## GaAs (F-43m) with Hg on 3.12% of the Ga sites (6.9×10²⁰ cm⁻³), periodic array of neutral dopants, at the undoped r2SCAN lattice, no spin-orbit coupling
HSE06 on r²SCAN geometries results
remark: not checked against measurements
number of free holes per dopant: 1
computed band gap of the undoped host: 1.304 eV

## C-doped GaAlAs2 (P-4m2, 1.56% of As sites substituted, 3.4×10²⁰ cm⁻³), ordered alloy phase, periodic dopants in the neutral charge state, undoped r2SCAN lattice vectors, spin-orbit effects omitted
TASK on r²SCAN geometries results
remark: not checked against measurements
number of free holes per dopant: 1